Calculated properties

Calculations on Ge2 N4 Sn1 [P2₁/m] with r²SCAN (remark: doubtful) yield a harmonic mean of the directional hole effective masses of 5.819 m_0.
With PBE+D3(BJ), we obtain for a 2D slab of Mo1 S4 Se2 W2 [Cm] (thickness of 2 layers) a harmonic mean of the directional hole effective masses of 0.975 m_0.
Calculations on H4 Li2 Pd1 [I4/mmm] with GGA-PBE (remark: doubtful) yield a harmonic mean of the directional hole effective masses of 1.290 m_0.
With LAK, we obtain for Zn2SeTe [P3m1] a harmonic mean of the directional hole effective masses of 0.306 m_0.
With r2SCAN+rVV10, we obtain for Lu2Si4TaNbO16 [P-4m2] a harmonic mean of the directional hole effective masses of 2.411 m_0.
Calculations on a 2D slab of delta-GaSe (1 layer thick) with revPBE+D3(BJ) yield a harmonic mean of the directional hole effective masses of 3.137 m_0.
With r2SCAN+D3(BJ), we obtain for a 2D slab of As2 Te3 [C2/m] (thickness of 2 layers) (remark: doubtful) a harmonic mean of the directional hole effective masses of 0.221 m_0.
With GGA-PBE, we obtain for C3 Li1 N3 Na2 O3 [Cm] a harmonic mean of the directional hole effective masses of 2.560 m_0 and a highest Gamma-point phonon wavenumber of the calculated cell of 2245 cm^-1.
Calculations on Al1 Cu3 In2 O6 [C2/m] with GGA-PBE (remark: doubtful) yield a harmonic mean of the directional hole effective masses of 6.438 m_0.
With LDA, we obtain for NaLi2Cu3Cl6 [P31m] (remark: doubtful) a harmonic mean of the directional hole effective masses of 1.221 m_0.
Calculations on Al4AsSb3 [R3m] with SCAN yield a harmonic mean of the directional hole effective masses of 0.204 m_0.
Calculations on a sheet of 1T-HfS2 [P-3m1] (4 layers) with PBE+D3(BJ) yield a harmonic mean of the directional hole effective masses of 3.391 m_0.
With GGA-PBEsol, we obtain for Mg4ZnO5 [Immm] (remark: doubtful) a harmonic mean of the directional hole effective masses of 2.314 m_0.
Calculations on BaPbTi2O6 [I4mm] with LDA yield a harmonic mean of the directional hole effective masses of 0.827 m_0.
With r2SCAN+D3(BJ), we obtain for Hg3 S1 Se3 Te2 Zn3 [P31m] a harmonic mean of the directional hole effective masses of 0.135 m_0, a G_VRH of 19.28 GPa, an E_Hill of 51.82 GPa, a highest Gamma-point phonon wavenumber of the calculated cell of 284.6 cm^-1, a ΔH_mix relative to HgZnSeTe (P3m1) and HgZnSeS (P3m1) of -8.023 meV per atom and a νH of 0.344.
Calculations on Cl6 Cs1 Rb1 Sn1 [F4̄3m] with MS2 (remark: doubtful) yield a harmonic mean of the directional hole effective masses of 1.665 m_0.
Calculations on Cs7 F8 K1 [Fm3̄m] with optB88-vdW (remark: doubtful) yield a harmonic mean of the directional hole effective masses of 1.896 m_0.
With GGA-PBE, we obtain for Al1 In1 O3 [R32] (remark: doubtful) a harmonic mean of the directional hole effective masses of 1.843 m_0.
Calculations on Al5 In1 N6 [Pm] with GGA-PBE (remark: doubtful) yield a harmonic mean of the directional hole effective masses of 1.223 m_0.
Calculations on Ga1 In3 N6 Sc2 [Cm] with r²SCAN yield a harmonic mean of the directional hole effective masses of 0.980 m_0.
Calculations on Ag1 Bi2 Na1 P4 Se12 [P1] with optB88-vdW (remark: doubtful) yield a harmonic mean of the directional hole effective masses of 3.447 m_0.
With PW91, we obtain for Ge1 O4 Pb1 [Pmn2₁] (remark: doubtful: the gap is so narrow that the bands may be inverted) a harmonic mean of the directional hole effective masses of 1.940 m_0.
With rVV10, we obtain for a sheet of InGaS2 [P63mc] (4 layers) a harmonic mean of the directional hole effective masses of 2.445 m_0.
With GGA-PBE, we obtain for a 2D slab of Hf1 S1 Se1 [P3m1] (thickness of 3 layers) a harmonic mean of the directional hole effective masses of 0.219 m_0.
Calculations on As1 Br1 Ga2 [Pmn2₁] with LDA yield a harmonic mean of the directional hole effective masses of 1.043 m_0.
Calculations on a 2D slab of Ge2 Sb1 Sc1 Se5 [P3m1] (1 layer thick) with rev-vdW-DF2 (remark: doubtful) yield a harmonic mean of the directional hole effective masses of 0.281 m_0.
With PBE+D3(BJ), we obtain for a 2D slab of In1 Te1 [P6̄m2] (1 layer thick) a harmonic mean of the directional hole effective masses of 3.280 m_0.
Calculations on a 2D slab of O2 Pb1 Zn1 [P4mm] (1 layer thick) with r²SCAN yield a harmonic mean of the directional hole effective masses of 0.551 m_0.
Calculations on In1 N2 Sc1 [R3̄m] with r²SCAN yield a harmonic mean of the directional hole effective masses of 0.433 m_0.
With GGA-PBEsol, we obtain for cubic CsPbCl₃ [Pm3̄m] a harmonic mean of the directional hole effective masses of 0.176 m_0.
Calculations on Hf1 N8 Pb1 Si4 [R3m] with LDA (remark: doubtful: the gap is so narrow that the bands may be inverted) yield a harmonic mean of the directional hole effective masses of 1.727 m_0.
Calculations on I2 O1 Sr2 [Ibam] with GGA-PBE (remark: doubtful) yield a harmonic mean of the directional hole effective masses of 0.764 m_0.